Calculated properties

third transition state in the aqueous cleavage of the Si-N bond of Si(NH2)2-NH in the ring Si(NH2)2NH(SiH2NH)2 (a cluster model of silicon nitride) by acid hydrolysis with H3O⁺, 3 further explicit waters, etchant at 1 mol/L, associative path; at this point: 2 H transfers by ωB97M-V/SMD//B3LYP-D4 => Si-N Wiberg bond order (bond to the leaving group) 0.62, intrinsic atomic orbital charge on the central Si 1.73 e, intrinsic atomic orbital charge on the leaving N -1.20 e
gas-phase dissociation BEt2⁺ → BEt⁺ (rearranged) + C2H5 by ωB97M-V//ωB97X-D3(BJ) (remark: not checked against measurements) => dissociation energy at 0 K 5.77 eV